Relaxed structures from a DFT study of these cases:
- a Ga vacancy with added 3 H near the interface of Al2SiO5 on GaN(0001)
- a Ga vacancy near the interface of Al2SiO5 on GaN(0001)

They can include metastable forms and reference structures, such as a clean host or a free molecule. Learned potentials proposed many of the starting structures, and made any amorphous part.

A periodic cell (Al30Ga74H7N75O76Si15, charge +3, net moment 1 μB), relaxed in r2SCAN:
277
Lattice="11.4785 0 0 -0.4415 11.47 0 0.5053 -0.5656 23.5528" pbc="T T T"
N 3.615 0.931 0.04
N 8.099 5.549 0.048
N 10.324 7.848 0.046
N 1.036 10.145 0.029
N 0.496 1.673 0.056
N 2.72 3.965 0.098
N 9.42 10.877 0.063
N 4.978 6.284 0.364
Ga 8.502 0.736 0.482
Ga 5.417 1.474 0.493
Ga 7.592 3.725 0.529
Ga 10.715 3.01 0.645
Ga 1.452 5.305 0.642
Ga 9.908 6.01 0.604
Ga 6.791 6.849 0.64
Ga 3.606 7.597 0.571
Ga 5.917 9.85 0.559
Ga 2.838 10.588 0.61
Ga 2.264 2.19 0.696
Ga 4.5 4.445 0.663
Ga 0.61 8.35 0.659
Ga 8.973 9.09 0.692
Ga -0.299 11.388 0.707
N 8.5 0.696 2.47
N 5.424 1.441 2.481
N 7.624 3.745 2.504
N 5.884 9.886 2.521
N 2.314 2.196 2.622
N 10.716 2.988 2.592
N 4.525 4.489 2.618
N 1.452 5.304 2.59
N 9.853 6.047 2.559
N 6.765 6.819 2.6
N 3.634 7.584 2.564
N 0.583 8.346 2.59
N 8.975 9.108 2.614
N 2.782 10.63 2.564
N -0.318 11.384 2.629
Ga 6.749 0.193 3.166
Ga 3.671 0.936 3.204
Ga 0.549 1.704 3.25
Ga 8.938 2.472 3.166
Ga 5.873 3.216 3.165
Ga 2.753 3.994 3.214
Ga 11.165 4.772 3.213
Ga 8.085 5.517 3.175
Ga 4.974 6.298 3.167
Ga 1.891 7.071 3.238
Ga 10.295 7.826 3.223
Ga 7.194 8.613 3.2
Ga 4.114 9.367 3.179
Ga 1.027 10.125 3.241
Ga 9.379 10.905 3.212
N 6.74 0.188 5.132
N 8.944 2.47 5.127
N 5.863 3.232 5.124
N 8.08 5.523 5.132
N 4.97 6.31 5.149
N 4.093 9.372 5.141
N 3.651 0.944 5.164
N 0.557 1.704 5.197
N 2.751 3.999 5.166
N 11.164 4.767 5.162
N 1.874 7.072 5.181
N 10.283 7.838 5.174
N 7.181 8.613 5.15
N 1.008 10.13 5.19
N 9.385 10.899 5.164
Ga 4.531 4.518 5.72
Ga 6.753 6.814 5.705
Ga 3.645 7.593 5.746
Ga 11.59 -0.079 5.827
Ga 8.501 0.698 5.787
Ga 5.412 1.461 5.781
Ga 2.324 2.217 5.817
Ga 10.704 2.984 5.785
Ga 7.623 3.74 5.764
Ga 1.444 5.283 5.803
Ga 9.843 6.047 5.774
Ga 0.562 8.357 5.83
Ga 8.946 9.115 5.791
Ga 5.848 9.879 5.788
Ga 2.77 10.635 5.824
N 8.503 0.693 7.739
N 5.393 1.464 7.733
N 10.707 2.984 7.737
N 7.62 3.737 7.722
N 4.466 4.325 7.657
N 9.86 6.049 7.723
N 6.843 6.827 7.663
N 3.564 7.641 7.701
N 5.83 9.872 7.75
N 11.578 -0.088 7.793
N 2.311 2.21 7.787
N 1.444 5.289 7.754
N 0.56 8.372 7.79
N 8.936 9.104 7.751
N 2.755 10.625 7.793
H 5.941 6.477 7.972
H 4.224 6.929 7.994
Ga 8.114 5.508 8.321
Ga 6.733 0.2 8.357
Ga 3.647 0.933 8.42
Ga 0.524 1.701 8.399
Ga 8.954 2.47 8.378
Ga 5.872 3.232 8.393
Ga 2.718 4.009 8.426
Ga 11.162 4.759 8.366
Ga 1.844 7.066 8.418
Ga 10.272 7.837 8.374
Ga 7.17 8.621 8.377
Ga 9.361 10.882 8.414
Ga 4.079 9.367 8.456
Ga 0.995 10.149 8.482
H 4.78 6.178 9.529
N 8.068 5.546 10.239
N 6.711 0.22 10.281
N 8.946 2.493 10.337
N 5.814 3.262 10.324
N 11.165 4.758 10.313
N 1.887 7.064 10.343
N 10.293 7.817 10.326
N 7.138 8.57 10.318
N 3.636 0.922 10.386
N 0.498 1.693 10.36
N 2.733 4.008 10.378
N 4.064 9.303 10.402
N 9.306 10.866 10.389
N 4.913 6.25 10.535
N 0.975 10.172 10.496
Ga 2.276 2.201 10.897
Ga 7.599 3.79 10.869
Ga 9.829 6.034 10.871
Ga 6.739 6.781 10.912
Ga 5.835 9.89 10.927
Ga 11.481 -0.064 11.047
Ga 8.441 0.72 10.969
Ga 5.401 1.456 10.955
Ga 10.695 3.007 10.981
Ga 1.424 5.305 10.981
Ga 0.569 8.334 10.975
Ga 8.907 9.047 10.986
Ga 4.486 4.451 11.101
Ga 2.802 10.61 11.128
Ga 3.59 7.566 11.19
H 9.032 8.781 12.502
O 5.986 10.335 12.643
O 7.545 3.821 12.709
O 9.772 5.662 12.707
O 6.82 6.403 12.69
O 8.342 1.068 12.838
O 5.442 1.803 12.813
O 2.217 2.074 12.759
O 0.906 8.178 12.785
O 11.063 0.354 12.894
O 11.087 3.145 12.882
O 4.134 4.138 12.925
O 1.16 5.458 12.863
O 3.525 7.115 12.948
O 3.289 10.487 12.895
Al 7.106 2.248 13.422
Al 0.591 1.757 13.498
Al 11.124 4.819 13.49
Al 8.17 5.425 13.512
Al 3.852 2.228 13.612
Al 2.102 6.661 13.821
Al 9.496 0.158 13.885
O 8.106 10.073 14.043
Si 6.409 10.057 14.139
Si 0.505 8.828 14.215
Al 6.334 7.03 14.308
O 1.297 10.216 14.437
Si 2.831 10.808 14.392
Si 4.244 4.754 14.452
O 10.446 8.926 14.51
O 8.115 7.03 14.617
O 3.406 0.913 14.69
O 5.901 8.628 14.655
O 8.694 4.46 14.879
O 5.519 5.595 14.851
Al 8.802 8.619 14.911
O 7.136 2.315 15.098
O 4.08 3.242 15.137
O 2.887 5.474 15.066
O 1.093 7.539 15.113
O 6.451 -0.312 15.214
O 0.672 1.642 15.183
O 11.164 5.206 15.262
O 9.714 0.692 15.495
O 3.509 10.269 15.839
Si 9.727 4.715 16.012
Al 11.523 6.722 16.466
O 8.515 9.198 16.475
Al 0.978 0.756 16.585
Si 6.643 2.404 16.574
Al 5.541 -0.351 16.675
Al 3.539 2.347 16.7
O 5.259 1.505 16.847
O 10.057 3.313 16.813
O 1.712 3.449 16.85
Al 2.698 4.993 16.898
O 9.675 6.076 16.94
O 0.681 10.512 16.876
Al 9.448 1.359 17.043
O 6.52 3.879 17.157
O 2.612 0.929 17.287
O 1.427 6.142 17.422
Al 2.575 10.595 17.376
O 3.856 6.565 17.468
O 6.736 6.815 17.52
O 11.079 8.1 17.458
O 7.741 1.645 17.586
Al 11.675 3.214 17.647
O 3.89 3.831 17.736
O 11.271 1.374 17.886
Si 8.103 9.708 17.9
O 6.502 10.196 17.884
Si 0.33 9.378 18.006
O 9.357 -0.294 18.233
Al 8.424 6.748 18.17
Si 5.301 6.886 18.206
O 1.975 9.01 18.18
O 4.126 10.773 18.21
Al 2.439 7.292 18.387
Al 5.454 4.014 18.501
O 8.375 8.422 18.874
O 11.316 4.193 19.033
O 4.88 8.188 19.075
Al 5.285 9.884 19.139
O 11.212 10.18 19.24
Al 10.719 0.142 19.281
O 8.782 5.34 19.276
O 5.375 5.609 19.297
O 9.225 2.605 19.422
Al 7.565 1.92 19.456
Si 9.802 4.159 19.624
O 6.149 2.936 19.679
O 2.239 6.935 20.017
O 7.404 0.348 20.223
O 10.693 0.94 20.909
O 5.477 10.006 20.938
Al 5.608 6.021 20.996
O 10.224 3.888 21.246
O 1.762 -0.353 21.29
O 1.441 2.585 21.312
O 2.432 4.713 21.322
O 9.477 7.243 21.278
O 6.394 7.536 21.254
O 3.005 9.115 21.342
O 7.727 2.469 21.376
O 0.318 8.638 21.427
O 8.138 9.816 21.351
Al 9.475 2.23 21.523
O 4.601 2.411 21.457
O 0.455 6.059 21.478
Si 2.438 6.344 21.495
Si 6.874 10.791 21.455
Si 6.15 2.998 21.582
Al 0.539 4.236 21.594
O 4.111 6.714 21.596
Al 8.009 8.104 21.625
Al 4.644 8.504 21.632
Al 0.843 1.006 21.747
O 6.179 4.615 21.718
Al 3.096 3.165 21.799
Si 10.957 7.317 21.846
Si 1.573 9.621 21.803
H 4.074 0.393 22.571
H 8.602 5.022 22.58
H 9.92 10.243 22.596
N 7.223 -0.354 23.235
N 9.498 1.947 23.419
N 2.35 6.536 23.389
N 6.312 2.69 23.464
N 11.73 4.182 23.518
N 7.78 8.028 23.549
N 4.677 8.774 23.523

A periodic cell (Al30Ga74H7N75O76Si15, charge +3, net moment 1 μB), relaxed in r2SCAN:
277
Lattice="11.4785 0 0 -0.4415 11.47 0 0.5053 -0.5656 23.5528" pbc="T T T"
N 3.621 0.925 0.028
N 0.499 1.668 0.042
N 8.108 5.536 0.027
N 10.331 7.84 0.033
N 1.045 10.139 0.016
N 2.718 3.956 0.085
N 9.43 10.874 0.05
N 4.987 6.277 0.429
Ga 8.514 0.731 0.476
Ga 5.423 1.455 0.489
Ga 7.6 3.711 0.51
Ga 3.596 7.606 0.491
Ga 5.933 9.845 0.536
Ga 10.717 3.002 0.631
Ga 4.493 4.406 0.629
Ga 1.448 5.295 0.627
Ga 9.919 6.001 0.592
Ga 6.83 6.859 0.584
Ga 2.844 10.585 0.597
Ga 2.263 2.175 0.681
Ga 0.61 8.35 0.651
Ga 8.981 9.088 0.67
Ga -0.29 11.383 0.695
N 8.508 0.688 2.462
N 5.429 1.426 2.473
N 7.632 3.737 2.489
N 9.857 6.04 2.547
N 5.895 9.876 2.501
N 2.317 2.183 2.606
N 10.721 2.98 2.579
N 4.523 4.46 2.629
N 1.452 5.294 2.572
N 6.789 6.817 2.593
N 3.627 7.59 2.553
N 0.586 8.34 2.579
N 8.98 9.1 2.596
N 2.787 10.621 2.551
N -0.31 11.374 2.615
Ga 4.98 6.287 2.774
Ga 6.761 0.183 3.159
Ga 3.674 0.928 3.197
Ga 0.549 1.692 3.24
Ga 8.947 2.462 3.161
Ga 5.896 3.189 3.152
Ga 2.729 3.977 3.201
Ga 11.165 4.761 3.206
Ga 8.101 5.496 3.17
Ga 1.877 7.056 3.22
Ga 10.296 7.82 3.215
Ga 7.205 8.623 3.195
Ga 4.129 9.38 3.162
Ga 1.032 10.119 3.235
Ga 9.387 10.898 3.203
N 6.754 0.169 5.124
N 8.949 2.462 5.12
N 5.884 3.195 5.101
N 2.725 3.971 5.142
N 8.09 5.509 5.123
N 7.192 8.61 5.14
N 4.105 9.384 5.117
N 3.656 0.94 5.157
N 0.553 1.688 5.186
N 11.171 4.755 5.152
N 1.858 7.059 5.156
N 10.282 7.829 5.165
N 1.016 10.12 5.183
N 9.393 10.892 5.152
N 4.959 6.279 5.588
Ga 4.501 4.368 5.701
Ga 6.847 6.83 5.736
Ga 3.569 7.663 5.743
Ga 11.595 -0.091 5.827
Ga 8.513 0.689 5.788
Ga 5.427 1.425 5.781
Ga 2.311 2.188 5.817
Ga 10.709 2.973 5.785
Ga 7.632 3.726 5.77
Ga 1.446 5.271 5.805
Ga 9.862 6.034 5.775
Ga 0.556 8.351 5.829
Ga 8.964 9.117 5.796
Ga 5.861 9.869 5.798
Ga 2.772 10.638 5.825
H 4.926 6.256 6.615
N 4.45 4.23 7.646
N 8.517 0.688 7.737
N 5.406 1.448 7.729
N 10.713 2.977 7.735
N 7.625 3.735 7.721
N 9.869 6.039 7.715
N 6.893 6.854 7.695
N 3.461 7.763 7.678
N 8.963 9.109 7.746
N 11.59 -0.097 7.789
N 2.311 2.194 7.783
N 1.452 5.279 7.75
N 0.575 8.363 7.783
N 5.85 9.867 7.752
N 2.763 10.627 7.791
H 5.979 6.573 8.045
Ga 8.13 5.501 8.341
Ga 6.751 0.195 8.368
Ga 3.658 0.933 8.428
Ga 0.525 1.689 8.408
Ga 8.961 2.464 8.386
Ga 5.887 3.213 8.406
Ga 2.711 3.992 8.438
Ga 11.166 4.751 8.374
Ga 1.852 7.043 8.449
Ga 10.282 7.826 8.383
Ga 7.209 8.643 8.41
Ga 9.377 10.88 8.432
Ga 4.107 9.383 8.486
Ga 1.003 10.141 8.489
H 4.734 6.236 9.496
N 8.074 5.542 10.249
N 6.721 0.222 10.286
N 8.95 2.489 10.341
N 5.821 3.261 10.328
N 11.168 4.755 10.316
N 10.299 7.811 10.312
N 7.15 8.578 10.335
N 3.644 0.919 10.388
N 0.501 1.687 10.363
N 2.732 4.004 10.381
N 1.886 7.059 10.364
N 4.08 9.309 10.418
N 9.313 10.861 10.397
N 4.906 6.262 10.501
N 0.979 10.168 10.496
Ga 2.279 2.194 10.903
Ga 7.606 3.787 10.881
Ga 9.835 6.039 10.88
Ga 6.737 6.785 10.902
Ga 8.452 0.713 10.986
Ga 5.41 1.453 10.963
Ga 10.7 3.003 10.989
Ga 1.423 5.299 10.999
Ga 0.561 8.331 10.986
Ga 8.927 9.034 11.034
Ga 5.852 9.893 10.958
Ga 11.482 -0.069 11.066
Ga 4.489 4.462 11.088
Ga 2.804 10.605 11.135
Ga 3.595 7.57 11.196
H 9.081 8.744 12.521
O 7.549 3.819 12.717
O 9.767 5.662 12.712
O 6.795 6.39 12.678
O 5.982 10.382 12.659
O 5.446 1.812 12.812
O 2.22 2.066 12.756
O 0.875 8.183 12.802
O 11.062 0.351 12.907
O 8.348 1.068 12.851
O 11.09 3.146 12.882
O 4.131 4.149 12.916
O 1.152 5.462 12.874
O 3.266 10.437 12.897
O 3.516 7.115 12.951
Al 7.109 2.246 13.429
Al 0.592 1.757 13.513
Al 11.116 4.817 13.5
Al 8.161 5.432 13.515
Al 3.852 2.225 13.612
Al 2.091 6.672 13.828
Al 9.487 0.146 13.918
Si 6.407 10.066 14.149
O 8.092 10.068 14.083
Si 0.486 8.836 14.236
Al 6.311 7.034 14.292
Si 4.231 4.758 14.446
O 1.275 10.229 14.447
Si 2.821 10.796 14.388
O 8.09 7.029 14.609
O 5.876 8.632 14.637
O 10.437 8.915 14.579
O 3.448 0.893 14.671
O 8.693 4.463 14.88
O 5.505 5.597 14.852
Al 8.778 8.618 14.931
O 7.118 2.321 15.105
O 4.055 3.246 15.132
O 2.878 5.484 15.068
O 1.094 7.551 15.128
O 6.439 -0.313 15.235
O 0.737 1.683 15.182
O 11.159 5.214 15.27
O 9.71 0.685 15.513
O 3.483 10.259 15.846
Si 9.721 4.722 16.016
Al 11.511 6.735 16.47
O 8.496 9.103 16.537
Al 0.943 0.745 16.553
Si 6.626 2.408 16.579
Al 5.491 -0.328 16.66
Al 3.489 2.369 16.7
O 10.048 3.328 16.826
O 5.234 1.524 16.858
O 1.718 3.466 16.871
Al 2.69 5.009 16.896
O 9.663 6.089 16.937
O 0.65 10.504 16.885
Al 9.429 1.346 17.035
O 6.526 3.884 17.169
O 2.583 0.927 17.273
O 1.419 6.154 17.425
Al 2.545 10.602 17.374
O 3.85 6.593 17.471
O 6.725 6.831 17.538
O 11.071 8.087 17.506
O 7.727 1.651 17.598
Al 11.671 3.208 17.638
O 3.888 3.852 17.731
O 11.256 1.372 17.883
Si 8.089 9.692 17.936
O 6.499 10.197 17.917
Si 0.314 9.38 18.026
O 9.346 -0.31 18.243
Al 8.421 6.768 18.164
Si 5.289 6.901 18.217
O 1.962 9.023 18.197
O 4.104 10.78 18.206
Al 2.425 7.305 18.381
Al 5.445 4.026 18.495
O 8.347 8.416 18.948
O 11.325 4.189 19.036
O 4.867 8.19 19.115
Al 5.262 9.889 19.13
Al 10.712 0.15 19.271
O 8.783 5.349 19.272
O 5.361 5.615 19.302
O 11.202 10.185 19.261
Al 7.564 1.954 19.447
O 9.228 2.615 19.431
Si 9.807 4.171 19.617
O 6.139 2.96 19.693
O 2.257 6.941 20.014
O 7.448 0.413 20.278
O 10.694 0.947 20.901
O 5.498 10.031 20.924
Al 5.59 6.029 20.991
O 10.229 3.9 21.242
O 6.397 7.533 21.248
O 1.766 -0.35 21.284
O 1.446 2.581 21.299
O 2.449 4.708 21.31
O 9.496 7.234 21.262
O 3.022 9.14 21.323
O 8.156 9.834 21.346
O 7.735 2.563 21.384
O 0.339 8.63 21.416
Al 9.472 2.239 21.5
O 4.6 2.378 21.46
O 0.478 6.055 21.47
Si 2.429 6.337 21.486
Al 8.027 8.114 21.546
Si 6.892 10.808 21.456
Si 6.138 3.002 21.573
Al 0.544 4.227 21.57
O 4.106 6.728 21.619
Al 4.656 8.52 21.595
Al 0.84 1.004 21.733
Al 3.101 3.152 21.781
O 6.081 4.618 21.765
Si 10.973 7.313 21.834
Si 1.585 9.624 21.788
H 4.084 0.389 22.56
H 8.632 5 22.559
H 9.925 10.245 22.582
N 7.233 -0.36 23.237
N 9.502 1.939 23.402
N 2.341 6.527 23.382
N 6.316 2.672 23.464
N 11.733 4.173 23.501
N 7.794 8.031 23.508
N 4.688 8.78 23.5

A periodic cell (Al30Ga74H7N75O76Si15, charge +4), relaxed in r2SCAN:
277
Lattice="11.4785 0 0 -0.4415 11.47 0 0.5053 -0.5656 23.5528" pbc="T T T"
N 3.619 0.931 0.039
N 8.102 5.546 0.045
N 10.331 7.848 0.041
N 1.042 10.146 0.024
N 0.499 1.675 0.052
N 2.72 3.963 0.099
N 9.425 10.878 0.058
N 4.992 6.259 0.334
Ga 8.511 0.737 0.479
Ga 5.42 1.47 0.495
Ga 7.599 3.721 0.524
Ga 3.615 7.591 0.529
Ga 5.927 9.853 0.547
Ga 10.717 3.009 0.638
Ga 1.45 5.301 0.639
Ga 9.915 6.01 0.597
Ga 6.802 6.85 0.621
Ga 2.842 10.587 0.604
Ga 2.263 2.186 0.695
Ga 4.49 4.431 0.672
Ga 0.615 8.353 0.654
Ga 8.979 9.09 0.68
Ga -0.293 11.389 0.701
N 8.505 0.694 2.468
N 5.428 1.442 2.483
N 7.627 3.741 2.503
N 3.656 7.567 2.544
N 5.89 9.886 2.513
N 2.319 2.193 2.622
N 10.72 2.985 2.587
N 4.53 4.49 2.621
N 1.456 5.296 2.587
N 9.858 6.045 2.552
N 6.76 6.814 2.591
N 0.591 8.343 2.585
N 8.979 9.105 2.605
N 2.788 10.624 2.559
N -0.312 11.381 2.624
Ga 6.755 0.195 3.163
Ga 3.675 0.933 3.204
Ga 0.552 1.7 3.248
Ga 8.944 2.469 3.164
Ga 5.88 3.213 3.176
Ga 2.752 3.99 3.225
Ga 11.167 4.767 3.21
Ga 8.094 5.509 3.167
Ga 4.981 6.287 3.19
Ga 1.894 7.062 3.224
Ga 10.299 7.823 3.217
Ga 7.2 8.617 3.191
Ga 4.125 9.367 3.165
Ga 1.032 10.123 3.237
Ga 9.384 10.902 3.207
N 6.74 0.188 5.128
N 8.944 2.469 5.123
N 5.86 3.236 5.127
N 8.08 5.525 5.121
N 4.972 6.304 5.147
N 7.181 8.609 5.14
N 4.094 9.363 5.127
N 3.653 0.94 5.163
N 0.558 1.702 5.193
N 2.76 3.998 5.166
N 11.165 4.765 5.156
N 1.88 7.07 5.166
N 10.284 7.837 5.167
N 1.009 10.128 5.185
N 9.385 10.897 5.158
Ga 6.75 6.811 5.713
Ga 11.591 -0.079 5.828
Ga 8.502 0.698 5.787
Ga 5.41 1.464 5.79
Ga 2.326 2.218 5.826
Ga 10.704 2.984 5.787
Ga 7.621 3.741 5.769
Ga 4.527 4.518 5.812
Ga 1.447 5.278 5.802
Ga 9.844 6.046 5.772
Ga 3.647 7.585 5.752
Ga 0.564 8.354 5.825
Ga 8.948 9.113 5.79
Ga 5.847 9.877 5.785
Ga 2.77 10.632 5.823
N 8.505 0.688 7.735
N 5.399 1.47 7.734
N 10.707 2.977 7.734
N 7.62 3.733 7.718
N 4.508 4.461 7.714
N 1.451 5.279 7.746
N 9.865 6.041 7.717
N 6.842 6.822 7.661
N 3.566 7.632 7.697
N 8.933 9.098 7.745
N 5.831 9.869 7.741
N 11.579 -0.092 7.789
N 2.311 2.205 7.786
N 0.561 8.367 7.781
N 2.76 10.618 7.787
H 5.947 6.43 7.949
H 4.194 6.879 7.974
Ga 8.116 5.503 8.32
Ga 6.735 0.202 8.36
Ga 3.653 0.933 8.419
Ga 0.531 1.699 8.401
Ga 8.951 2.468 8.38
Ga 5.835 3.283 8.383
Ga 2.793 4.022 8.405
Ga 11.174 4.75 8.366
Ga 1.848 7.057 8.415
Ga 10.274 7.83 8.373
Ga 7.168 8.61 8.381
Ga 9.363 10.875 8.418
Ga 4.084 9.35 8.455
Ga 0.998 10.143 8.483
H 4.787 6.128 9.524
N 8.069 5.541 10.236
N 6.712 0.211 10.28
N 8.945 2.487 10.335
N 5.814 3.254 10.322
N 11.165 4.752 10.308
N 1.883 7.058 10.338
N 10.292 7.808 10.316
N 7.14 8.562 10.317
N 3.637 0.913 10.381
N 0.496 1.686 10.357
N 2.736 4.001 10.37
N 4.066 9.294 10.396
N 9.306 10.86 10.384
N 4.912 6.24 10.53
N 0.974 10.165 10.489
Ga 2.275 2.201 10.893
Ga 7.593 3.785 10.87
Ga 9.828 6.029 10.874
Ga 6.731 6.771 10.913
Ga 5.832 9.882 10.932
Ga 8.441 0.716 10.975
Ga 5.4 1.455 10.954
Ga 10.694 3.002 10.985
Ga 1.427 5.295 10.98
Ga 0.563 8.327 10.976
Ga 8.907 9.041 10.999
Ga 11.477 -0.067 11.054
Ga 4.482 4.445 11.104
Ga 2.8 10.604 11.128
Ga 3.589 7.553 11.183
H 9.061 8.783 12.506
O 5.984 10.325 12.647
O 7.545 3.817 12.709
O 9.772 5.658 12.706
O 6.825 6.404 12.69
O 8.338 1.059 12.84
O 5.442 1.797 12.81
O 2.216 2.064 12.751
O 0.885 8.175 12.784
O 11.058 0.349 12.894
O 11.087 3.141 12.877
O 4.13 4.13 12.929
O 1.158 5.454 12.861
O 3.516 7.113 12.942
O 3.286 10.452 12.889
Al 7.104 2.244 13.425
Al 0.591 1.753 13.5
Al 11.123 4.814 13.494
Al 8.17 5.422 13.515
Al 3.849 2.222 13.611
Al 2.098 6.656 13.823
Al 9.49 0.149 13.896
Si 6.404 10.049 14.149
O 8.096 10.063 14.059
Si 0.494 8.825 14.217
Al 6.328 7.024 14.312
O 1.289 10.214 14.43
Si 2.827 10.794 14.385
Si 4.239 4.745 14.456
O 10.438 8.922 14.533
O 8.108 7.022 14.625
O 3.419 0.895 14.671
O 5.889 8.621 14.661
O 8.697 4.452 14.877
O 5.516 5.585 14.85
Al 8.793 8.612 14.926
O 7.125 2.315 15.102
O 4.066 3.235 15.142
O 2.885 5.474 15.069
O 1.09 7.538 15.112
O 6.439 -0.315 15.216
O 0.689 1.658 15.181
O 11.162 5.205 15.265
O 9.705 0.686 15.5
O 3.497 10.26 15.838
Si 9.725 4.714 16.015
Al 11.516 6.725 16.465
O 8.499 9.165 16.501
Al 0.963 0.755 16.573
Si 6.633 2.409 16.578
Al 5.515 -0.341 16.666
Al 3.516 2.359 16.71
O 10.051 3.318 16.826
O 5.249 1.514 16.859
O 1.713 3.453 16.863
Al 2.69 5 16.898
O 9.668 6.078 16.939
O 0.664 10.51 16.873
Al 9.44 1.355 17.037
O 6.52 3.883 17.167
O 2.599 0.927 17.277
O 1.421 6.147 17.424
Al 2.557 10.596 17.369
O 3.854 6.582 17.472
O 6.73 6.826 17.527
O 11.07 8.096 17.47
O 7.737 1.659 17.598
Al 11.671 3.213 17.651
O 3.886 3.844 17.742
O 11.262 1.375 17.887
Si 8.094 9.709 17.918
O 6.498 10.209 17.904
Si 0.318 9.38 18.007
O 9.349 -0.295 18.238
Al 8.423 6.761 18.166
Si 5.296 6.9 18.21
O 1.964 9.016 18.182
O 4.11 10.774 18.204
Al 2.429 7.301 18.38
Al 5.447 4.031 18.5
O 8.361 8.425 18.905
O 11.319 4.197 19.041
O 4.877 8.191 19.102
Al 5.268 9.89 19.133
O 11.204 10.181 19.245
Al 10.716 0.146 19.278
O 8.78 5.355 19.282
O 5.373 5.62 19.304
O 9.222 2.623 19.45
Al 7.564 1.955 19.451
Si 9.805 4.179 19.631
O 6.152 2.982 19.708
O 2.25 6.946 20.017
O 7.443 0.41 20.273
O 10.693 0.949 20.907
O 5.49 10.034 20.928
Al 5.589 6.05 20.991
O 1.761 -0.344 21.287
O 1.444 2.59 21.311
O 10.228 3.908 21.254
O 2.445 4.716 21.319
O 9.489 7.243 21.274
O 6.394 7.549 21.258
O 3.016 9.144 21.332
O 7.726 2.548 21.407
O 0.331 8.64 21.422
O 8.146 9.83 21.353
Al 9.472 2.244 21.508
O 4.602 2.401 21.467
O 0.477 6.066 21.479
Si 2.425 6.345 21.494
Si 6.886 10.81 21.459
Si 6.139 3.008 21.595
Al 0.543 4.236 21.584
O 4.099 6.738 21.602
Al 8.021 8.114 21.591
Al 4.648 8.529 21.613
Al 0.839 1.012 21.741
Al 3.097 3.163 21.796
O 6.111 4.641 21.768
Si 10.968 7.323 21.841
Si 1.579 9.632 21.794
H 4.079 0.394 22.571
H 8.616 5.016 22.576
H 9.924 10.248 22.59
N 7.229 -0.351 23.242
N 9.5 1.947 23.413
N 2.353 6.532 23.392
N 6.309 2.694 23.479
N 11.733 4.182 23.512
N 7.785 8.028 23.536
N 4.684 8.775 23.515
